Computed values

Ho3ScO6 (R-3); DFT-r2SCAN; incompressibility 164 GPa
WIr2Pt4 (C2/m); DFT-r2SCAN; incompressibility 306 GPa
NaGeTaO5 (C2/c); DFT-r2SCAN; incompressibility 91 GPa
ordered PdSn0.5Si0.5 (Pmn2_1); DFT-r2SCAN; incompressibility 132 GPa
Li4Be3(PO4)3Cl (P-43n); DFT-r2SCAN; incompressibility 73 GPa
Pt4Ag (R-3m); DFT-r2SCAN; incompressibility 229 GPa
paratellurite (tellurium(IV) oxide); DFT-r2SCAN; incompressibility 40 GPa; vs expt.: bulk modulus 46 GPa
MnWO3 (R-3); r2SCAN+U; incompressibility 163 GPa